DFT results

ordered Sn$_{0.25}$Si$_{0.75}$C (space group #38), +0.8% uniaxial strain along [100]; r²SCAN; harmonic mean of the directional hole effective masses 0.447 mₑ; strain energy per atom 0.874 meV/atom; tension-positive uniaxial stress 3.081 GPa